Computed values

crystal	symmetry	system	theory	result
Co3 V1	No. 194	-	OFR2	V spin moment 0.00 μ_B; Co spin moment 0.00 μ_B
D022 VNi3	I4/mmm	-	BEEF-vdW	V spin moment 0.00 μ_B; Ni spin moment 0.00 μ_B
Ge3 V5	No. 140	-	LDA	V spin moment 0.00 μ_B
Heusler Ru2VSi	-	-	optB88-vdW	V spin moment 0.83 μ_B
Cl3 V1	No. 148	-	r2SCANh	V spin moment 1.74 μ_B
O13 V6	No. 12	-	r2SCAN	V spin moment 0.76 μ_B
A15 V3Ga	-	-	LDA	V spin moment 0.00 μ_B
calcite-type VBO3	-	geometry optimized at the r²SCAN+U level	PBEsol with its own U and V	V spin moment 1.61 μ_B